Simulation summary

Calculations on a Zn atom (bonded to 4 O; 3.38 Å from the defect) at interstitial H (charge -1; as a hydroxyl; nearest metals In at 2.5 Å, In at 2.5 Å, In at 2.6 Å, Zn at 2.9 Å and Ga at 3.1 Å) in amorphous InGaZnO4 (a-InGaZnO4) with r2SCAN meta-GGA (remark: such values missed their lab check; a learned potential made the glass; metals trap two of the electrons, and in HSE06 such forms are almost never as stable as charge +1; includes a lasting rearrangement of the glass) yield a quadrupole coupling C_Q of ⁶⁷Zn of 15.7 MHz and a field-gradient asymmetry η of 0.76.